Simulation summary

- Rb3Li2I5 (Immm): HISS calculated widest gap near the Fermi level 4.896 eV, calculated gap between filled and empty levels 4.896 eV